Calculated properties

compound  symmetry  system  method  result
orthorhombic ordered In0.875Al0.125Sb  Pmm2  ε_[001] = -4.5%, uniaxial  r2SCAN  cell length c 12.30 Å
tetragonal YNbS4  I4_1/a  -  HSE06  atomic volume 22.7 Å³ per atom
tetragonal CrCo4Ga3  P4/mmm  -  LDA  compression modulus 228 GPa
monoclinic LiY2RuO6  C2/m  under 20 GPa pressure  HLE17  largest single-site spin moment (m_max) 2.055 μ_B